First-principles data

the transition state of the gas-phase ligand exchange Ir(CH3)3F3 + Al(CH3)3 → Ir(CH3)4F2 + Al(CH3)2F, doublet path by ωB97X-D3(BJ) => Al-F distance (forming bond) 1.90 Å, Mayer bond order of the forming Al-F bond 0.44